First-principles data

## IrHfLa [P4/nmm]
r2SCAN results
cell volume per atom: 24 Å3/atom

## Ba6Sr2Pt [Fm-3m]
r2SCAN results
Vzz at the Ba nucleus: -2.80 ×10²¹ V/m²
electric field gradient asymmetry η at the barium nucleus: 0.00
magnitude of e²qQ/h at the Ba site: 16.0 MHz
highest ν_NQR(Ba): 8.00 MHz
Vzz at the Sr nucleus: 0.00 ×10²¹ V/m²
Vzz at the Pt nucleus: 0.00 ×10²¹ V/m²

## Nb3InBa4O12 [Im-3m]
r2SCAN results
volume scaling exponent of the magnetic moment: 0.14
bulk modulus B: 168 GPa

## Sn2Ni4LaCa [P-6m2]
r2SCAN results
remark: metallic, and in good metals electrons carry most of the heat
B/G ratio: 2.16
speed of longitudinal sound waves: 4.18 km s⁻¹
transverse sound velocity: 2.24 km s⁻¹
mean acoustic wave velocity: 2.50 km s⁻¹
TD: 275 K
κ_min: 0.66 W/mK

## Ruddlesden-Popper Zr2Ba3S7 [I4/mmm]
r²SCAN+rVV10 results
Ba 5p PDOS per atom integrated over occupied states: 6.0
occupied Ba 5p band center relative to the valence band maximum: -12.49 eV
Zr 4d PDOS per atom integrated over occupied states: 2.7
S 3p PDOS per atom integrated over occupied states: 5.0
occupied S 3p band center relative to the valence band maximum: -2.06 eV

## Ga2Rh4ScY [P4/mmm]
r2SCAN results
remark: metallic, and in good metals electrons carry most of the heat
B/G ratio: 2.36
speed of longitudinal sound waves: 5.33 km s⁻¹
transverse sound velocity: 2.77 km s⁻¹
mean acoustic wave velocity: 3.10 km s⁻¹
TD: 369 K
κ_min: 0.97 W/mK

## Mg3AsN [R-3c]
r2SCAN results
magnitude of e²qQ/h at the As site: 2.76 MHz
highest ν_NQR(As): 1.38 MHz
Vzz at the N nucleus: -0.10 ×10²¹ V/m²
electric field gradient asymmetry η at the nitrogen nucleus: 0.00
magnitude of e²qQ/h at the N site: 0.049 MHz
highest ν_NQR(N): 0.037 MHz

## AlMn6Ge [P4/mmm]
r2SCAN results
magnitude of e²qQ/h at the Ge site: 12.4 MHz
highest ν_NQR(Ge): 2.04 MHz

## CoMgF6 [P-31c]
r²SCAN+U results
VB1–VB2 splitting in the spin channel of the VBM: 0.00 eV

## Al3MgY2 [P6_3/mmc]
r2SCAN results
absorption cross section per unit volume of a small sphere in water from 400 to 700 nm: 13 μm²/μm³
absorption cross section per unit volume of a small sphere in water from 700 to 1350 nm: 5.3 μm²/μm³

## MgRhSn [F-43m]
r2SCAN results
density of states at the Fermi energy including spin-orbit interaction: 0.54 per eV per atom

## Al2Zr3Sc [Pnma]
r2SCAN results
Vzz at the Sc nucleus: -1.50 ×10²¹ V/m²
electric field gradient asymmetry η at the scandium nucleus: 0.82
magnitude of e²qQ/h at the Sc site: 7.96 MHz
highest ν_NQR(Sc): 1.58 MHz

## SnIn4MgSe8 [R3m]
r²SCAN+rVV10 results
Se 4p PDOS per atom integrated over occupied states: 4.6
EF-referenced center of mass of the occupied Se 4p partial DOS: -3.47 eV

## MgBi2Ra3O9 [P-3m1]
r2SCAN results
computed energy gap: 0.0 eV

## CuFeICl3 [P1]
r²SCAN+U+rVV10 shifted to the HSE06 gap results
n (λ = 589 nm, E at 18° to b): 3.03
real part of the refractive index at 589 nm with the electric field 25° off the a axis: 3.17
refractive index (589 nm, 56° from c): 4.05

## Ru3YSi2 [P6/mmm]
r2SCAN results
lightness (L*): 78
color coordinate a*: 0.00
CIE 1976 b* coordinate: 11
CIE 1976 a,b chroma: 11

## Al7Ag5Ca [Imm2]
r2SCAN results
density of states at the Fermi level: 0.24 per eV per atom

## C7H6Cu2I2N2 [P2_1/c]
r²SCAN+rVV10 results
H 1s PDOS per atom integrated over occupied states: 0.6
occupied H 1s band center relative to the valence band maximum: -7.01 eV
I 5p PDOS per atom integrated over occupied states: 5.4
occupied I 5p band center relative to the valence band maximum: -3.27 eV

## Ga2ZnNi4Y [R-3m]
r2SCAN results
lightness (L*): 81
color coordinate a*: 0.00
CIE 1976 b* coordinate: 7
CIE 1976 a,b chroma: 7

## Pt2Pd2P [Ccc2]
r2SCAN results
ε2^inter(0.5 eV): 103
ε2^inter(0.75 eV): 55
ε2^inter(1 eV): 41
ε2^inter(1.25 eV): 32
ε2^inter(1.5 eV): 27
ε2^inter(2 eV): 19

## Sc5SeS4 [R-3m]
r2SCAN results
remark: metallic, and in good metals electrons carry most of the heat
electronic thermal conductivity κe at 300 K estimated using the Wiedemann-Franz law: 14 W/mK
B/G ratio: 1.87
speed of longitudinal sound waves: 6.67 km s⁻¹
transverse sound velocity: 3.73 km s⁻¹
mean acoustic wave velocity: 4.15 km s⁻¹
TD: 469 K
κ_min: 1.1 W/mK

## Ta3FeN [Cmcm]
r2SCAN results
density of states at the Fermi energy including spin-orbit interaction: 0.59 per eV per atom
E_coh (SOC): 7.00 eV per atom

## Cr3AmB4O12 [C2]
r²SCAN+U results
formation energy: -2.7 eV per atom

## Ni2SrGe2 [P4/nmm]
r2SCAN results
free-carrier plasma frequency: 4.64 eV
r.m.s. Fermi speed: 5.23 ×10⁵ m/s
ρ·λ: 12.3 ×10⁻¹⁶ Ω m²
lowest plasma frequency ωp: 3.11 eV
maximum plasma energy ħω_p: 5.24 eV
resistivity scaling figure of merit ρλ for the best axis: 9.37 ×10⁻¹⁶ Ω m²